DFT results

triclinic In$_2$RbTe$_4$ [P-1, No. 2] by HSE06 => calculated band gap 1.5 eV
triclinic Mo$_3$Hg$_2$I$_7$Cl [P-1, No. 2] by r²SCAN+rVV10 => volume 33 Å³ per atom
triclinic Sc$_{22}$RbC$_{17}$ [P-1, No. 2] by r2SCAN => bulk modulus 111 GPa
triclinic Mo$_{11}$Th$_3$Y$_{68}$La$_2$O$_{144}$ [P1, No. 1] by r2SCAN => energy of formation -3.6 eV per atom